Calculated properties

orthorhombic CaCu3Ga2 (Cmcm) by r2SCAN => nearest-neighbour bond length d(Cu–Ga) 2.44 Å, nearest-neighbour Cu–Cu distance 2.45 Å, nearest-neighbour bond length d(Ca–Cu) 3.07 Å
tetragonal Ni9Ga2S2 (I-4m2) by r2SCAN => nearest-neighbour bond length d(Ni–S) 2.20 Å, nearest-neighbour Ni–Ni distance 2.48 Å, nearest-neighbour bond length d(Ni–Ga) 2.50 Å